First-principles data

1. the aqueous cleavage of the Ti-N bond of Ti(OOH)(OH)2-NHTi(OH)3 (a cluster model of titanium nitride in peroxide) by acid hydrolysis with H3O⁺, 3 further explicit waters, etchant at 1 mol/L, hydrolysis: LC-ωPBE-D3(BJ)/SMD//B3LYP-D4 (remark: this method missed its lab check; the metal has fewer neighbors than in many solids, so may react far more easily than its film; the metal may hold too few waters; ωB97M-V's barriers on metals are below measured ones; forms with a further bridge, which can be much lower, were left out) effective activation Gibbs energy at 25 °C (maximum rise above the lowest preceding minimum, reactants included) 32.0 kJ mol⁻¹, log₁₀(k_TST/s⁻¹) per bond (25 °C, [etchant] = 1 M) 7.2
2. Pd2Si [P-62m, #189], Mn in solid solution, rich limits set by the pure elements or spontaneous vacancies, ignoring other compounds: PBEsol on r2SCAN geometries (remark: not checked against measurements) equilibrium Ea for interstitial diffusion from the ground-state site, Pd-rich 4.51 eV, equilibrium Ea for interstitial diffusion from the ground-state site, Si-rich 4.30 eV
3. SH/H-terminated Ge(100)-(2×1) (one of each per dimer, all SH on the same side of the dimer row), band of the torsion of SH bonded to Ge (one mode per cell) at the reacting site before the step S-H* + HfCl4 → S-HfCl3* + HCl, 1.3 nm² cell: DFT (PBEsol) (remark: not checked against measurements) per-cell infrared absorption intensity for light polarized normal to the surface 2.5 km/mol
4. In at the Σ19 (116)[1-10] symmetric tilt grain boundary in bcc Mo, one solute atom per 0.61 nm²: r2SCAN meta-GGA (remark: not checked against measurements) E(solute at its as-cleaved free-surface site) − E(solute on a substitutional site in bulk Mo) -2.28 eV
5. zinc-blende GaSb, (V_{Sb} + V_{Ga}) complex, charge -2, atom: Sb with 3 Ga at 2.64 Å, 2.3 Å from the defect: r2SCAN meta-GGA Sb Bader charge q (ground state) -0.21 e, Sb Bader charge variation ΔQ with respect to the perfect lattice 0.10 e
6. rutile SnO2 [P42/mnm], vacancy of Sn, net spin 1 μB at charge -3 and 0 μB at charge -4: HSE06 hybrid DFT (remark: an unsure charge correction; the carrier changes its orbital on the way; such barriers missed their lab check, and real ones can be far lower) classical activation energy for electron capture at charge -3, from the CC diagram 0.15 eV, Marcus barrier for electron capture in charge state -3 0.12 eV, ΔEb for h⁺ capture (Marcus), initial charge state -4 0.37 eV
7. otherwise clean GaAs(110), reaction CH3* + H* → CH4(g) (recombinative desorption) at two bonded surface atoms (Ga-CH3 and P-H), 1.35 nm² cell: transition-state theory on ωB97M-V//r2SCAN+rVV10 (remark: r2SCAN+rVV10 missed its lab check on barriers; a higher saddle may lie on the way) common logarithm of the reaction rate constant over the barrier (s⁻¹) at T = 400 °C -2.2, common logarithm of the reaction rate constant over the barrier (s⁻¹) at T = 550 °C 0.6, common logarithm of the reaction rate constant over the barrier (s⁻¹) at T = 700 °C 2.6
8. aqueous cleavage of the Si-P bond of SiH2(OH)-PH2 (a cluster model of phosphorus-doped silicon) by water (helped by NH3), 3 further explicit waters, etchant at 1 mol/L, associative path: ωB97M-V/C-PCM//B3LYP-D4 (remark: this method missed its lab check; the change with temperature is unreliable) log₁₀(k_TST/s⁻¹) per bond (80 °C, [etchant] = 1 M) 3.7
9. galena (PbS) [Fm-3m, #225], point defect Te_{S}: HSE06 hybrid DFT shortest Te–Pb separation, defect charge 0 3.10 Å, Te dopant offset from the lattice site at q = 0 0.01 Å
10. OsAl [Pm-3m], Br migration by the interstitial mechanism, at the highest saddle for diffusion in three dimensions, Br next to 3 Al and 2 Os: r2SCAN meta-GGA (remark: rough, from a coarse k-mesh) relaxation volume 29.7 Å3
11. amorphous In-Ga-Zn oxide (In:Ga:Zn = 5:1:6), O atom (bonded to 2 In and 4 Zn at 2.13 to 2.35 Å), defect-free, quenched sample 7: r2SCAN meta-GGA (remark: such values missed their lab check; a learned potential made the glass) NQCC C_Q for ¹⁷O 2.09 MHz, asymmetry ηQ of the quadrupole coupling tensor 0.79
12. Sc(Me-amd)Cp2 adsorbed on Al/Sc-terminated Al3Sc(111) precovered with 15.3 Al per nm², 2.03 nm² cell, Me-amd: N,N'-dimethylacetamidinate: rev-vdW-DF2 (remark: this method missed its lab check on clean surfaces; the surface itself rearranges; the layer rearranges into a higher form than its reference, and a lower one may exist; the clean surface was searched harder than the layer) adsorption energy difference from the bare surface (positive if weaker) 0.29 eV
13. monoclinic ZrO2 [P21/c, #14], (Si_{Zr} + Nb_{Zr}) complex, charge 0, spin 1/2, about C1 symmetry, nucleus: Zr with 7 O at 2.03 to 2.36 Å, 3.5 Å from the atom with the most spin: HSE06 hybrid DFT (remark: not checked against measurements) quadrupolar coupling constant of ⁹¹Zr -52.1 MHz, asymmetry of the EFG tensor 0.67
14. C-type Y2O3, (Si_{Y} + Ge_{Y}) complex, in its lowest form at each charge: HSE06 hybrid DFT (remark: not checked against measurements) algebraically smallest eigenvalue of Pij, the elastic dipole tensor, in the +2 charge state with EF at the valence-band edge (positive if the crystal expands) -27.6 eV, elastic dipole tensor, middle principal component, q = +2, EF at VBM, positive if the defect expands the lattice -21.9 eV, maximum principal elastic dipole, charge +2, EF − E_VBM = 0 (positive for expansion) -13.0 eV
15. amorphous InGaO_x (In/Ga = 3/1), O atom (bonded to 3 In and 1 Ga; 3.83 Å from the defect) at interstitial H (charge +1; as a hydroxyl; nearest metals In at 2.4 Å, In at 2.6 Å, Ga at 2.8 Å, In at 2.8 Å and In at 3.0 Å): HSE06 on r2SCAN geometries (remark: such values missed their lab check; a learned potential made the glass; includes a lasting rearrangement of the glass) NQCC C_Q for ¹⁷O 3.17 MHz
16. InGaZnO4 (amorphous, low density, 4.75 g/cm³), In atom (with a share of the trapped electrons; neighbours O at 2.07, 2.30 and 2.31 Å; nearest metal In at 2.80 Å; 1.41 Å from the defect) at an O vacancy with one H 3.0 Å away (charge -1; as H on metal; the missing O was bonded to 2 In and 1 Zn; the metals nearest to the vacant site are In at 1.4 Å, In at 2.4 Å, Zn at 2.6 Å, Ga at 3.1 Å and In at 3.7 Å): HSE06 ΔSCF on r2SCAN geometries (remark: not checked against measurements; a learned potential made the glass; metals trap two of the electrons, and in HSE06 such forms are almost never as stable as charge +1; without the cell's charged background, about 0.2 eV higher per unit of positive charge) ΔBE(In 3d) relative to the In mean in the defect-free film -0.51 eV